DFT results

Compound; Space group; Case; Functional; Remark; Result
NiWO4; P2/c; +1% biaxial strain in the (010) plane; LAK; -; net magnetization 0.33 μB/atom
Co5Ag3; Pmm2; -; EAM (force field); -; lowest q = 0 optical phonon frequency ν_opt (minus sign if imaginary) 60.15 cm^-1
orthorhombic ZrTaVMoS8; Pmm2, no. 25; -; HSE06+D3(BJ); -; "D(E) averaged from about 0.4 eV below to about 0.4 eV above E_F 0.184 states/eV per atom; spin polarisation of the electronic states near the Fermi level 17.16 %; largest local magnetic moment (spin contribution) 1.006 μB"
orthorhombic Na2Ga2SeTe3; Fmm2, no. 42; -; PBEsol; -; "volumetric mass density 5.072 g/cm^3; mean nearest-neighbour (NN) spacing 2.747 Å; lattice constant a 6.655 Å; unit-cell parameter b 11.35 Å; cell length c 11.22 Å; average of the 10 shortest interatomic distances from the Na site 3.368 Å"
monoclinic Sr3Ca3Sn10; C2, no. 5; -; r2SCAN+SOC; -; D(E) averaged from about 0.4 eV below to about 0.4 eV above E_F 0.373 states/eV per atom
trigonal In5Ga2SbN8; P3m1, no. 156; -; MACE-MPA-0 (machine-learned potential); without LO-TO splitting; highest optical phonon frequency at Γ 613 cm^-1
tetragonal ZrVNi2Si4; P4mm, no. 99; -; PBEsol; -; "D(E) averaged from about 0.2 eV below to about 0.2 eV above E_F 0.753 states/eV per atom; spin polarisation of the electronic states near the Fermi level 0.61 %; largest local magnetic moment (spin contribution) 0.093 μB"
trigonal PbCdS2; P3m1, no. 156; on the lattice of PbCdSe2; LDA; doubtful: a control may not isolate what it is meant to, or may not be quite as described; direction-averaged hole mass m_h (harmonic mean) 0.811 m_e